{"formula": "SiH3 on Si-terminated C54 TiSi2(111) with preadsorbed CH3 (10.3 nm⁻²)", "case": "1.36 nm² cell", "xc": "rev-vdW-DF2", "remark": "the surface itself rearranges; the layer has a lower arrangement that the search missed; may include a further rebuilding of the surface", "adsorbate net charge from Bader charge analysis [e]": -0.32, "adsorption-induced work function shift Δφ [eV]": 0.14, "highest harmonic vibrational frequency of the adsorbate [cm-1]": 2161}